CdP2 (I4122), (321) surface
functional: r²SCAN
specific surface energy: 0.72 J m⁻²

CuBe₂BS₄ (Pnma), (101)-oriented surface
functional: r2SCAN+rVV10
specific surface energy: 0.61 J m⁻²

YReB₂ (Pnma), (210)-oriented surface
functional: r²SCAN
specific surface energy: 2.23 J m⁻²

Co₂P (P-6), (21-1)-oriented surface
functional: r²SCAN
specific surface energy: 1.73 J m⁻²